GeSb2Te4 (space group R-3m), +1% biaxial strain in the (10-10) plane / DFT-PBE / total energy per atom referenced to zero strain 1.190 meV/atom / average in-plane stress (tensile positive) 0.671 GPa
ordered CdS0.5Se0.25Te0.25 (space group No. 156), under +1.2% shear between [0001] and [1-100] / MACE-MPA-0 (machine-learned potential) / total energy per atom referenced to zero strain 0.160 meV/atom / shear component of the stress tensor 0.143 GPa
ordered Ge0.75Si0.25 (space group No. 115), (100)-plane biaxial strain: -1% / PET-MAD-S 1.6 (machine-learned potential) / total energy per atom referenced to zero strain 2.120 meV/atom / average in-plane stress (tensile positive) -1.523 GPa
ScGaP2O8 (space group P-4), -1% biaxial strain in the (001) plane / DFT-PBE (remark: doubtful: it includes the strain energy of another functional's geometry) / total energy per atom referenced to zero strain 1.202 meV/atom
ordered Sr0.5Ca1.5HgSn (space group No. 115), +3% strain along [001], no Poisson relaxation / PET-MAD-S 1.6 (machine-learned potential) / total energy per atom referenced to zero strain 7.015 meV/atom / axial stress under uniaxial loading (tensile positive) 2.534 GPa
As1 Ga1 In1 N1 (space group No. 156), +2.4% strain along [11-20], no Poisson relaxation / MACE-MPA-0 (machine-learned potential) / total energy per atom referenced to zero strain 3.626 meV/atom / axial stress under uniaxial loading (tensile positive) 2.399 GPa
Au1 Bi2 Cu5 Sn4 (space group No. 8), (001)-plane biaxial strain: -0.75% / DFT-r2SCAN (remark: doubtful) / total energy per atom referenced to zero strain 1.325 meV/atom
Al5 Ti2 W1 (space group No. 25), (001)-plane biaxial strain: -1% / EAM (force field) / total energy per atom referenced to zero strain 0.567 meV/atom / average in-plane stress (tensile positive) -0.548 GPa
B20 MnSi (space group P213), +3% uniaxial strain along [110], other dimensions held / DFT-PBE (remark: doubtful) / total energy per atom referenced to zero strain 11.55 meV/atom
M'-yttrium orthotantalate (space group No. 13), under +4.5% shear between [010] and [100] / DFT-PBE / total energy per atom referenced to zero strain 5.061 meV/atom / shear component of the stress tensor 2.840 GPa
GaPSe4 (space group I-4), -2.4% biaxial strain in the (001) plane / RPBE / total energy per atom referenced to zero strain 2.019 meV/atom / average in-plane stress (tensile positive) -0.393 GPa
Zn4GeSi3N8 (space group P-4), -0.8% biaxial strain in the (110) plane / DFT (LDA) / total energy per atom referenced to zero strain 1.940 meV/atom / average in-plane stress (tensile positive) -3.649 GPa
YAlO3 (space group R-3c), -2.4% uniaxial strain along [0001] / DFT-PBEsol / total energy per atom referenced to zero strain 6.516 meV/atom / axial stress under uniaxial loading (tensile positive) -8.579 GPa
As1 Fe2 I1 Zr2 (space group No. 160), under +1.2% shear between [1-100] and [0001] / SevenNet-l3i5 (machine-learned potential) / total energy per atom referenced to zero strain 0.298 meV/atom / shear component of the stress tensor 0.430 GPa
ZrNbCN (space group P4mm), +3% uniaxial strain along [001], other dimensions held / DFT-PBE (remark: doubtful) / total energy per atom referenced to zero strain 16.77 meV/atom
scheelite-type zirconium orthogermanate, (110)-plane biaxial strain: +2.4% / PET-MAD-S 1.6 (machine-learned potential) / total energy per atom referenced to zero strain 13.26 meV/atom / average in-plane stress (tensile positive) 8.235 GPa